{"formula": "hexagonal ZrB2", "sg": "P6/mmm", "case": "AlB2-type structure, in shear on (10-10) along [0001], other stresses relaxed", "xc": "r2SCAN", "energy increase ΔE relative to the unsheared crystal at 21% shear strain [meV/atom]": 328.2, "energy increase ΔE relative to the unsheared crystal at 24.5% shear strain [meV/atom]": 431.1, "energy increase ΔE relative to the unsheared crystal at 26.2% shear strain [meV/atom]": 485.5, "energy increase ΔE relative to the unsheared crystal at 27.1% shear strain [meV/atom]": 513.0}
{"formula": "the gas-phase ion-pair formation e⁻ + ClF3 → ClF2⁺ + F⁻ + e⁻", "xc": "CCSD(T)//ωB97X-D3(BJ)", "remark": "not checked against measurements", "Eth (thermochemical, 0 K) [eV]": 9.33}